{"formula": "HP-clinoenstatite MgO₃Si", "measured": "MgO3Si (clinoenstatite, P21/c): refractive index = 1.66 (at 589 nm)", "xc": "revTPSS", "onset of the high-absorption region (α ≥ 10/μm) [eV]": 6.542, "reflectivity at 589 nm [%]": 7.042, "real refractive index (589 nm)": 1.722, "k at 589 nm": 0.000, "real refractive index (193 nm)": 1.995, "k at 193 nm": 0.140}
{"formula": "CrNi₄Pd₂Pt", "sg": "P4/mmm", "xc": "PBEsol", "remark": "not the ground state", "lowest zone-centre optic mode frequency (negative when imaginary) [1/cm]": 109.4}
{"formula": "Cl₂SSnZn", "sg": "Cmcm", "case": "uniaxial [001] strain of -0.8%", "xc": "rev-vdW-DF2", "V/N [A^3/atom]": 22.4}
{"formula": "SeW₂", "sg": "C2/m", "xc": "LDA", "density of states within about 0.4 eV of the Fermi energy [states/eV per atom]": 0.588}
{"formula": "MoNbS₆W", "sg": "P3m1", "xc": "r2SCAN+rVV10", "density of states within about 0.2 eV of the Fermi energy [states/eV per atom]": 0.291, "G_H [GPa]": 37.99, "aggregate Young's modulus Y (VRH) [GPa]": 93.57, "C11 [GPa]": 225.0, "C12 [GPa]": 65.79, "C13 [GPa]": 11.74}
{"formula": "Ru3GaGe2", "sg": "P-6m2", "xc": "HSEsol", "calculated bandgap [eV]": 0.00}
{"formula": "Si₂WZr₂", "sg": "P4/mbm", "case": "+2.4% (001) biaxial strain", "xc": "MACE-MPA-0 (machine-learned potential)", "V/N [A^3/atom]": 17.3}
{"formula": "Br₅CsSn₂", "sg": "I4/mcm", "case": "uniaxial [110] strain of -1.5%", "xc": "r2SCAN", "remark": "doubtful", "electron band mass [m_0]": 0.41}